CuTe₂O₄Br (Pca2₁) | hybrid DFT (HSE06) | calculated band gap: 3.22 eV